Calculated properties

Q: What does DFT-PBEsol give for a neutral C vacancy (site 1 of 2) in Zr6AlC4 (P21/m) (44-atom cell)?
A: The density of electronic states g(E) within roughly 0.4 eV on either side of the Fermi level is 0.411 states/eV per atom.

Task: estimate the TASK result for a sheet of AsSBr (P21/m) (1 layer).
Answer: electron affinity χ 4.3 eV

Q: What does GW (G0W0@PBEsol) give for SnK2SeTe (P21/m, No. 11)?
A: The calculated band gap is 1.6 eV.

Task: estimate the rev-vdW-DF2 result for the (100) tetraberyllium boride surface (P4/nmm, No. 129) (8.3 Å slab).
Answer: calculated band gap 0.0 eV